Computed values

Mn₃N, (112̄0)-oriented slab, around 8 angstroms thick, outermost manganese swapped out for iron | r2SCAN meta-GGA (remark: doubtful) | electron work function: 4.10 eV
LaCoBN [P4/nmm], (100) face, 12.9 Å thin film | DFT-LDA | electron work function: 3.29 eV
Sc₄Co [I4/m], (101) face, 8.9 Å thin film | DFT-LDA | electron work function: 3.10 eV
Y₅IrZn₄ [P4/mmm], (110) face, 4.9 Å thin film | DFT-LDA | electron work function: 2.81 eV
Sr₃CaZn₂, (110)-oriented slab, slab thickness of about 8 Å | HSE06 hybrid DFT | electron work function: 2.74 eV
LaNiAu₂ [Cmcm], (001) face, 11.2 Å thin film | r²SCAN+rVV10 | electron work function: 4.48 eV
LaOsGe₃ [I4mm], (100) face, 8.8 Å thin film | HSE06 hybrid DFT | electron work function: 4.27 eV
SrAu₂AgAl₂ [P3̄m1], (112̄0) face, 8.8 Å thin film | HSE06 hybrid DFT | electron work function: 3.92 eV
Hf₅Zn [Cmmm], (010) face, 19.4 Å thin film | DFT (PBEsol) | electron work function: 4.08 eV
CoPd₂ [C2/m], (100) face, 19.4 Å thin film | DFT (PBEsol) | electron work function: 4.82 eV
Ca₂Pd₆As₃ [P6̄2m], (101̄0) face, 12.6 Å thin film | r²SCAN+SOC | electron work function: 3.88 eV
delta′-Ti₂N, (101) face, 11.2 Å thin film | HSE06 hybrid DFT | electron work function: 2.72 eV
WCo [R3̄m], (101̄0) face, 4.6 Å thin film | r2SCAN meta-GGA | electron work function: 4.65 eV
Ru₄Ir [R3̄m], (101̄1) face, 9.2 Å thin film | HSE06 hybrid DFT | electron work function: 4.53 eV
CrNi₂ [I4/mmm], (001) face, 5.3 Å thin film | DFT-LDA | electron work function: 4.31 eV
Fe3Pt2Pd [P2/m], (001) surface, 19.6 Å film | r2SCAN meta-GGA | electron work function: 4.93 eV
W5Mo3 [R32], (10-10) surface, 6.1 Å film | optB88-vdW | electron work function: 4.10 eV
Sr2Pd2Bi3 [C2/m], (100) surface, 5.3 Å film | HSE06 hybrid DFT (remark: doubtful) | electron work function: 2.65 eV
NiBi₂ [Pa3̄], (110) face, 6.9 Å thin film | r²SCAN+rVV10 | electron work function: 4.15 eV
ZrMoSi [Pnma], (001) face, 8.2 Å thin film | r2SCAN meta-GGA | electron work function: 4.10 eV
Heusler DyAu₂In, (110) face, 4.9 Å thin film | HSE06 hybrid DFT | electron work function: 3.58 eV
Hg₃Se₂Te [Cc], (010) face, 20.0 Å thin film | DFT-LDA | electron work function: 5.29 eV
Na₃SbCo₂O₆ [C2/m], (010) face, 13.6 Å thin film | DFT (PBEsol) | electron work function: 3.23 eV
Y₆C₂NTe₃ [C2/m], (010) face, 5.6 Å thin film | HSE06 hybrid DFT | electron work function: 3.20 eV